{"compound": "Tl3CrSb2Se6", "space_group": "C2/m", "method": "r2SCAN+rVV10", "principal component of the electric field gradient at the chromium site [×10²¹ V/m²]": 1.01, "asymmetry parameter η of the Cr EFG tensor": 0.22, "unsigned quadrupole coupling constant (QCC) of Cr [MHz]": 3.66, "Cr NQR frequency ν_NQR (highest line) [MHz]": 1.85, "principal component of the electric field gradient at the antimony site [×10²¹ V/m²]": 1.33, "asymmetry parameter η of the Sb EFG tensor": 0.23}
{"compound": "K3AgPu2S6", "space_group": "C2/m", "method": "r2SCAN+rVV10", "electron effective mass [m₀]": 14.00}